Calculated properties

[PBE+D3(BJ)] trigonal Hf₂TiSe₆ in No. 164, +2.4% biaxial strain in the (11-20) plane: lattice constant a = 3.705 Å, lattice constant c = 18.38 Å, density = 6.779 g/cm³, mean distance to the nearest neighbour = 2.631 Å, shortest distance from Se to its first shell of neighbours = 2.581 Å, longest distance from Se to its first shell of neighbours = 2.676 Å